DFT results

tetragonal tungsten dinitride (WN2) [P4_2/mnm] / r2SCAN / total magnetic moment per atom 0.00 μ_B/atom
monoclinic Ni2 Pd7 Te1 [C2/m] / PBEsol (remark: the magnetic order is undecided) / total magnetic moment per atom 0.22 μ_B/atom
In2AlN2 [Pmc21] / r2SCAN / total magnetic moment per atom 0.00 μ_B/atom
tetragonal Cu4 O5 W1 [I-4] / r2SCAN / total magnetic moment per atom 0.00 μ_B/atom
NiGe6 [P21] / r2SCAN / total magnetic moment per atom 0.00 μ_B/atom
Mo2O5 [C2/c] / r2SCAN+U / total magnetic moment per atom 0.00 μ_B/atom
monoclinic F8 Pd1 Zr1 [Cm] / r2SCAN+rVV10 (remark: the magnetic order is undecided) / total magnetic moment per atom 0.00 μ_B/atom
tetragonal Co2 Pb1 Pd5 S1 Se1 [I4mm] / r2SCAN / total magnetic moment per atom 0.29 μ_B/atom
orthorhombic ordered Hf0.5Zr1.5C [Cmmm] / r2SCAN / total magnetic moment per atom 0.00 μ_B/atom
triclinic B2 Ca1 O8 Si2 [P-1] / r2SCAN / total magnetic moment per atom 0.00 μ_B/atom
Sr5GeAs2 [I-4] / r2SCAN / total magnetic moment per atom 0.00 μ_B/atom
tetragonal Fe4 Ge1 Sn1 V2 [P4/mmm] / r2SCAN / total magnetic moment per atom 0.00 μ_B/atom
tetragonal Al2 Ir1 Rh1 [P4/mmm] / r2SCAN / total magnetic moment per atom 0.00 μ_B/atom
trigonal Cd4 Ge3 Mn2 S18 Zn9 [P3m1] / r2SCAN / total magnetic moment per atom 0.00 μ_B/atom
monoclinic Ge1 In2 [P2_1/m] / r2SCAN / total magnetic moment per atom 0.00 μ_B/atom
Ba2La4Al3Ti2WO18 [P-3] / HSE06 / total magnetic moment per atom 0.00 μ_B/atom